First-principles data

Q: What does DFT-HSE06 give for Sn4Ge4SeSTe6 (#6) (-1% biaxial strain in the (001) plane)?
A: The theoretical direct gap Eg,dir is 0.536 eV, the strain energy is 0.804 meV per atom and the mean in-plane stress σ∥ (positive = tensile) is -0.831 GPa.